First-principles data

Calculations on ZnSiAsP (I212121) with r2SCAN+rVV10 yield an enthalpy of formation of -0.32 eV per atom. With r2SCANh, we obtain for the barium gallium nitride BaGaN (Cmcm) an enthalpy of formation of -0.62 eV per atom. Calculations on the sodium platinum sulfide NaPt4S8 (R-3m) with r2SCAN yield an atomic volume of 22.7 Å³ per atom. Calculations on the (100) surface of Ba2WO5 (Pnma) with r2SCAN+rVV10 yield an E_surf of 0.80 J/m^2. With r2SCAN, we obtain for V20Si3C8P (P422) (spin-restricted) an atomic volume of 10.5 Å³ per atom. Calculations on HfPt2 (Cmcm) with r2SCAN+rVV10 yield a bulk modulus of 223 GPa. Calculations on the (0 1 0) face of LaNi2In2 intermetallic (C2/m) (spin-restricted) with r2SCAN+rVV10 yield a workfunction of 3.98 eV. Calculations on interstitial Si in sodium magnesium phosphide NaMg4P3 (R-3m) with r2SCAN yield an excess volume of the cell with one added Si atom over the pristine cell of 15.9 Å³ and a change in the cell's net magnetic moment due to a single silicon interstitial of 0.00 Bohr magnetons.